DFT results

orthorhombic AlLiMo$_{4}$O$_{8}$ [Pmc2$_{1}$]
functional: the RPA on the spins' coupling (on r2SCAN+U's orbitals)
RPA ferromagnetic stabilization energy: -160 meV per magnetic atom

triclinic Hf$_{2}$MoO$_{6}$ [P$\bar{1}$]
functional: the RPA on the spins' coupling (on r2SCAN+U's orbitals)
RPA ferromagnetic stabilization energy: 0.0 meV per magnetic atom

orthorhombic chromium pentafluoride [Pbcm]
functional: the RPA on the spins' coupling (on r2SCAN+U's orbitals)
RPA ferromagnetic stabilization energy: -3 meV per magnetic atom

monoclinic CaCuO$_{2}$ [C2/m]
functional: the RPA on the spins' coupling (on r2SCAN+U's orbitals)
remark: too small to rank the orders
RPA ferromagnetic stabilization energy: -1 meV per magnetic atom

monoclinic Mg$_{3}$O$_{20}$Si$_{5}$V$_{7}$ [C2/m]
functional: the RPA on the spins' coupling (on r2SCAN+U's orbitals)
RPA ferromagnetic stabilization energy: -284 meV per magnetic atom

monoclinic F$_{2}$FeNbNiO$_{4}$ [Pm]
functional: the RPA on the spins' coupling (on r2SCAN+U's orbitals)
RPA ferromagnetic stabilization energy: -37 meV per magnetic atom

LiNbO3-type FeO$_{3}$Sc
functional: the RPA on the spins' coupling (on r2SCAN+U's orbitals)
RPA ferromagnetic stabilization energy: -157 meV per magnetic atom
RPA superexchange coupling across one anion: -26.2 meV

monoclinic lanthanum nickel manganite [Cc]
functional: the RPA on the spins' coupling (on r2SCAN+U's orbitals)
RPA ferromagnetic stabilization energy: -45 meV per magnetic atom